| formula | system | method | remark | lowest unoccupied energy level of the slab relative to vacuum after the reaction step and removal of any gaseous product [eV] |
|---|---|---|---|---|
| (111)-oriented silicon in which every top surface atom carries one H atom | etch step (*Si)Ge(OH)3 + HF(g) → *SiH + GeF(OH)3(g) (HF breaking the last Ge-Si back bond), in-plane cell area of 1.15 nm² | HSE06-D3(BJ)//r2SCAN+rVV10 | its k-points omit Γ, so the gap may be too wide | -3.42 |
| dimerized Si0.5Ge0.5(100)-(2×1) with all dimer atoms singly capped by hydrogen | etch step (*Si)2Ge(OH)2 + H2O(g) + H2O(g) → (*Si)Ge(OH)3 + *SiH + H2O(g) (H2O breaking the Ge-Si back bond, with a second H2O as the proton's relay; once the site has reacted with 1 H2O), Ge site, starting coordination 2 O (1.79, 1.81 Å) + 2 Si (2.40, 2.41 Å), rupture of the 2.40 Å bond, lateral cell area 1.22 nm² | r2SCAN+rVV10 | its k-points omit Γ, so the gap may be too wide; one random arrangement of the alloy | -3.22 |